Simulation summary

At the r2SCAN on r2SCAN+rVV10 geometries level, intact adsorbed MeOH on amine-functionalized monoclinic HfO<sub>2</sub>(001) bearing 3.8 bridging NH<sub>2</sub> and 3.8 bridging OH groups per square nanometer (0.95 nm⁻² coverage) (remark: the surface is metastable, as it has a lower form) shows a ΔE<sub>vac</sub> relative to the adsorbate-free surface of -0.51 eV.